Compound  Case  Functional  Remark  Maximum zone-center phonon frequency (no LO-TO splitting) [cm-1]
ReO3-type tungstia  under biaxial strain of +1.2% in the (111) plane  SevenNet-l3i5 (machine-learned potential)  without LO-TO splitting  583